Computed values

Cl8 Na1 Pu3 in R-3m
functional: r2SCAN+rVV10
volume: 25.9 Å³ per atom